{"compound": "bare tungsten(110)", "system": "reaction Mo(NtBu)2(NMe2)2 → Mo(NtBu)2(NMe2)* + NMe2* (Mo(NtBu)2(NMe2)2 = bis(tert-butylimido)bis(dimethylamido)molybdenum) at a full inhibitor layer of acetylacetone (enol) (bound by Hacac → C5H7O2* + ½ H2; 2.7 per nm²), less one molecule per cell,, 1.48 nm² supercell, gas pressure 10 Pa", "method": "transition-state theory on optB88-vdW//r²SCAN+rVV10", "remark": "not checked against measurements; a product has no bond to the surface, and might desorb; its electronic state is in doubt; with estimated vibrations", "log10(k_rev/s⁻¹) at 250 °C": 6.2}
{"compound": "bare ruthenium(0001)", "system": "reaction SiH3(NiPr2) → SiH2(NiPr2)* + H* (SiH3(NiPr2) = (diisopropylamino)silane) at a full inhibitor layer of butanethiol (bound by BuSH → C4H9S* + ½ H2; 5.7 per nm²), less one molecule per cell,, 1.57 nm² supercell, gas pressure 10 Pa", "method": "transition-state theory on optB88-vdW//r²SCAN+rVV10", "remark": "not checked against measurements; from a constrained structure, not a true saddle; other bonds change too; the top may be a constrained point on the way into the layer; with estimated vibrations", "log10(k_rev/s⁻¹) at 250 °C": 1.5}